Computed values

CCSD(T)//ωB97X-D3(BJ) run on gaseous Fe(O2CH)2, name: bis(formato)iron (remark: not checked against measurements; spin-contaminated) finished: vertical electron affinity = 0.36 eV
CCSD(T)//ωB97X-D3(BJ) run on gaseous Ni(C2H4)(CO)2, name: dicarbonyl(ethylene)nickel (remark: not checked against measurements) finished: vertical electron affinity = 0.03 eV, adiabatic electron affinity = 0.24 eV, anion vertical detachment energy = 0.32 eV